We ran OFR2 on Ru(Al) in 2H-CuAlO2 in #194 (25% Ru doping) and found that its cell spin magnetic moment is 0.940 Bohr magnetons and its maximum local spin moment is 0.845 Bohr magnetons. We ran PBEsol+D3 on Sb(Mg) in trigonal MgLaCuP2 (magnesium lanthanum copper phosphide) in #156 (on 1 of 6 sublattice sites) (remark: doubtful) and found that its cell spin magnetic moment is 0.001 Bohr magnetons and its maximum local spin moment is 0.000 Bohr magnetons. When P(O) (6-fold site) in A-type Y2O3 (on 1 of 27 sublattice sites) is calculated with r2SCAN+rVV10, the cell spin magnetic moment is 1 Bohr magnetons and the maximum local spin moment is 0.556 Bohr magnetons. When Bi substituting for Te (site 1 of 3) in MgTe in R3m (1 in 21) is calculated with r2SCAN+D3(BJ), the cell spin magnetic moment is 1 Bohr magnetons and the maximum local spin moment is 0.320 Bohr magnetons. When P(Te) in rhombohedral La2TeH4 in #166 (25% P doping) is calculated with r2SCAN, the cell spin magnetic moment is 1 Bohr magnetons. We ran mBEEF on V(I)⁰ (next to 3 Sr) in a sheet of Sr2CaI6 (strontium calcium iodide) (simulation box of 45 atoms) and found that its cell spin magnetic moment is 1 Bohr magnetons and its maximum local spin moment is 0.033 Bohr magnetons. We ran r2SCAN+D3(BJ)-ATM on Sc substituting for Ti (site 2 of 2) in La4Ti3O12 in R-3 (1 in 6) and found that its cell spin magnetic moment is 0.996 Bohr magnetons and its maximum local spin moment is 0.241 Bohr magnetons. We ran PBEsol on Te(Br) in monoclinic RbCaBrI2 in #11 (on 1 of 6 sublattice sites) and found that its cell spin magnetic moment is 1 Bohr magnetons.